| formula | symmetry | functional | calculated energy band gap [eV] |
|---|---|---|---|
| Cs2Na2S3SeZr | P1 | SCAN | 3.39 |